Calculated properties

GGA-PBE predicts that In₅Al₂P₄As₃ (R3m, No. 160) (remark: doubtful: the gap is so narrow that the bands may be inverted) has a conduction-band effective mass of 0.04 m_0.